First-principles data

With r2SCAN + SOC, we obtain for NpAlMgO6 (No. 163) a r2SCAN band gap with spin-orbit coupling of 0.84 eV.

Calculations on SnSr4At4 (No. 12) with r2SCAN+rVV10 yield an atomic volume of 44.1 Å^3/atom.

With r2SCAN+rVV10, we obtain for Bi2Mg2Sr (No. 139) an enthalpy of formation of -0.66 eV atom⁻¹.

With r2SCAN meta-GGA, we obtain for InNi7Ca2P3 (No. 119) an atomic volume of 14.2 Å^3/atom.

With r2SCAN+rVV10, we obtain for Rb2AcPuS4 (P2/m) a m*_DOS (electrons) of 5.5 m_e, an effective conduction band density of states (300 K) of 3.2e+20 cm⁻³, a spacing of the two lowest conduction bands in the spin channel of the CBM of 0.15 eV, an E_CBM(opposite spin) − E_CBM of 0.88 eV, an effective mass (holes) of 4.9 m_e and an effective hole mass for density of states calculations of 2.9 m_e.

With r2SCAN meta-GGA, we obtain for TiNp2K3S6 (No. 12) an enthalpy of formation of -1.82 eV atom⁻¹.

Calculations on SrTa4O11 (P6322) with HSE06 hybrid DFT yield a theoretical minimum vertical gap between the valence and conduction bands of 5.21 eV, a theoretical band gap with SOC of 4.88 eV and a theoretical direct band gap with SOC of 5.07 eV.

With r2SCAN+U+rVV10, we obtain for NH4VO(PO4)·H2O (No. 4) a magnitude of the V quadrupole coupling constant of 8.16 MHz, a V NQR frequency ν_NQR (highest line) of 1.73 MHz, an electric field gradient V_zz at P of -4.05 ×10²¹ V/m² and a η_Q(P) of 0.81.

With r2SCAN+U, we obtain for ordered Ba0.75Sr0.25CoO3 (No. 25) an electron mass parallel to the a-axis of 7.0 m_e.

Calculations on Sr2Cu3SnGe4 (P-4m2) with r2SCAN meta-GGA yield a theoretical band gap with SOC of 0.00 eV.

With r2SCAN+U shifted to the HSE06 gap, we obtain for sarcopside iron(II) orthophosphate (No. 14) a direct absorption edge (α = 1 μm⁻¹) of 3.97 eV, a theoretical offset of the absorption onset above the band gap of 0.04 eV, a direct absorption edge (α = 10 μm⁻¹) of 6.09 eV, a direct optical absorption coefficient α at λ = 589 nm of 0.00 per μm and an ideal solar conversion efficiency of a 0.5 micron thick PV cell without phonon-assisted absorption of 0.0 %.

With r2SCAN meta-GGA, we obtain for Sn5In6Sr (No. 71) a DOS at E_F of 0.51 per eV per atom.

Calculations on Ge2P2S6 (No. 14) with r2SCAN meta-GGA yield an atomic volume of 23.1 Å^3/atom.

With r2SCAN meta-GGA, we obtain for Ga2MgLa (No. 62) a La 5d PDOS per atom integrated over occupied states of 2.1, a band center ε_5d − E_F of occupied La states of -1.65 eV, a La 4f PDOS per atom integrated over occupied states of 0.1, a band center ε_4f − E_F of occupied La states of -1.24 eV, a Ga 4s PDOS per atom integrated over occupied states of 1.2 and a band center ε_4s − E_F of occupied Ga states of -6.35 eV.

With HSE06 hybrid DFT, we obtain for La2CoRuO6 (P21/c) a theoretical energy gap of 1.86 eV.

Calculations on TcSrF6 (No. 166) with r2SCAN meta-GGA yield a depth of the opposite-spin VBM below the overall VBM of 2.20 eV and a width of the fully spin-polarized energy window above the CBM of 1.43 eV.

Calculations on CmPoBr (No. 129) with r2SCAN+rVV10 yield a magnitude of the Cm spin magnetic moment with spin-orbit coupling of 6.70 Bohr magnetons and a net spin moment with SOC of 6.85 μB per formula unit.

Calculations on Ir2BaAs2 (No. 15) with r2SCAN meta-GGA yield an interband ε_2 at 0.5 eV of 28, an interband ε_2 at 0.75 eV of 22, an interband ε_2 at 1 eV of 20, an interband ε_2 at 1.25 eV of 21, an interband ε_2 at 1.5 eV of 20 and an interband ε_2 at 2 eV of 13.

With r2SCAN meta-GGA, we obtain for Rh3Mg2Ge (No. 164) a nearest-neighbour Mg–Rh distance of 2.60 Å and a nearest-neighbour Rh–Ge distance of 2.61 Å.

With r2SCAN meta-GGA, we obtain for Al3Zr4C6 (No. 194) an interband ε_2 at 0.5 eV of 0.00, an interband ε_2 at 0.75 eV of 0.15, an interband ε_2 at 1 eV of 15, an interband ε_2 at 1.25 eV of 18, an interband ε_2 at 1.5 eV of 10 and an interband ε_2 at 2 eV of 6.5.

With r2SCAN+rVV10, we obtain for C28H40Cl4N2Nb (No. 1) a depth of the opposite-spin VBM below the overall VBM of 0.74 eV and a width of the fully spin-polarized energy window above the CBM of 0.37 eV.

With r2SCAN meta-GGA, we obtain for SnAu5 (No. 65) an unscreened Drude plasma energy of 6.97 eV, an unscreened plasma energy (minimum over polarisation directions) of 6.40 eV, a Q_LSP (−ε′/ε″) at 633 nm of 1.2, a solar absorptance of an opaque sample of 24 %, a luminous transmittance T_lum for a 10 nm thin film of 30 % and a bandwidth of hyperbolic dispersion of 0.00 eV.

With r2SCAN meta-GGA, we obtain for Pd9Fe2Te (No. 123) a theoretical energy gap of 0.00 eV.

Calculations on SnMoNb14 (No. 123) with r2SCAN meta-GGA yield an interband ε_2 at 0.5 eV of 111, an interband ε_2 at 0.75 eV of 72, an interband ε_2 at 1 eV of 50, an interband ε_2 at 1.25 eV of 40, an interband ε_2 at 1.5 eV of 31 and an interband ε_2 at 2 eV of 21.

Calculations on Zr2NpF11 (No. 72) with r2SCAN+U yield a net spin moment of 0.29 μ_B/atom.

With r2SCAN+U+rVV10, we obtain for ordered Cs0.5Rb0.5VCl4 (No. 148) a m*_DOS (electrons) of 11 m_e, an effective conduction band density of states (300 K) of 8.9e+20 cm⁻³, a spacing of the two lowest conduction bands in the spin channel of the CBM of 0.00 eV, an E_CBM(opposite spin) − E_CBM of 0.89 eV, an effective mass (holes) of 13 m_e and an effective hole mass for density of states calculations of 10 m_e.

Calculations on C10H11ClO4S (No. 4) with r2SCAN+rVV10 yield an enthalpy of formation of -0.32 eV atom⁻¹.

With r2SCAN meta-GGA, we obtain for the 155Gd Mössbauer spectrum of Gd2Ge2O7 (P-1) an average Mössbauer isomer shift (IS) referenced to a source in a matrix of SmPd3 of 0.56 mm/s.

Calculations on CaLiCsCl4 (No. 11) with r2SCAN+rVV10 yield an enthalpy of formation of -2.47 eV atom⁻¹.

Calculations on Cs3Pb2I2Br5 (I4/mmm) with r2SCAN shifted to the HSE06 gap + SOC yield a RI at 589 nm (polarization ⊥ c) of 2.24 and a refractive index n in the crystallographic c direction at λ = 589 nm of 2.30.

With r2SCAN meta-GGA, we obtain for Lu3ScO6 (R-3) an average volume of lutetium atoms by Bader partitioning of 12.3 Å3, an average volume of scandium atoms by Bader partitioning of 8.3 Å3 and an average volume of oxygen atoms by Bader partitioning of 14.7 Å3.

Calculations on BaAg2GaSe4 (I222) with r2SCAN+rVV10 yield a ρλ along the worst axis of 52.4 ×10⁻¹⁶ Ω m².